Task: estimate the transition-state theory on optB88-vdW//r²SCAN+rVV10 result for the reaction [C4H12NSi]* + Mo(NMe2)4 → NMe2* + [C4H12NSi]Mo(NMe2)3* (Mo(NMe2)4 = tetrakis(dimethylamido)molybdenum) at a full inhibitor layer of bis(dimethylamino)dimethylsilane (bound by SiMe2(NMe2)2 → SiC4H12N* + C2H6N*; 1.3 per nm²) on bare W(110) surface (10 Pa gas pressure, 1.48 nm² cell) (remark: not checked against measurements; from a constrained structure, not a true saddle; with estimated vibrations).
Answer: log10 of the rate constant from the adsorbed state in s⁻¹ at 250 °C -28.1

Task: estimate the transition-state theory on ωB97M-V//r²SCAN+rVV10 result for the reaction O-H* + Hf(MeCp)2Me(OMe) → O-Hf(MeCp)2(OMe)* + CH4 (Hf(MeCp)2Me(OMe) = methoxo(methyl)bis(methylcyclopentadienyl)hafnium) at a full inhibitor layer of (dimethylamino)trimethylsilane (bound by SiMe3(NMe2) + H* → SiC3H9* + C2H7N; 2.8 per nm²) on a-SiO2 with an OH site density of 4.1 sites/nm² (10 Pa gas pressure, 1.45 nm² cell) (remark: not checked against measurements; a structure isn't fully relaxed; from a constrained structure, not a true saddle; one patch of a glass that a learned potential made; the slab has a lower form; with estimated vibrations).
Answer: log10 of the rate constant from the adsorbed state in s⁻¹ at 250 °C -20.0

Q: What does transition-state theory on optB88-vdW//r²SCAN+rVV10 give for the reaction Hf(OtBu)4 → C16H35HfO4* + H* (by C-H scission; Hf(OtBu)4 = tetrakis(tert-butoxo)hafnium) at a full inhibitor layer of acetylacetone (enol) (bound by Hacac → C5H7O2* + ½ H2; 2.7 per nm²), less one molecule per cell, on bare Cu(111) surface (10 Pa gas pressure, 1.48 nm² cell) (remark: not checked against measurements; the inhibitors move aside, over an unknown barrier; with estimated vibrations)?
A: The log10 of the rate constant from the adsorbed state in s⁻¹ at 250 °C is -1.9.

Q: What does transition-state theory on optB88-vdW//r²SCAN+rVV10 give for the reaction MoO2Br2 → MoO2Br* + Br* at a full inhibitor layer of acetylacetone (enol) (bound by Hacac → C5H7O2* + ½ H2; 3.3 per nm²) on bare Mo(110) (1.54 nm² cell, gas at 10 Pa) (remark: not checked against measurements; from a constrained structure, not a true saddle; the adsorbed precursor is ionized, so this holds only at about one per cell; the inhibitors move aside, over an unknown barrier; the top may be a constrained point on the way into the layer; with estimated vibrations)?
A: The log10 of the rate constant from the adsorbed state in s⁻¹ at 400 °C is -5.3.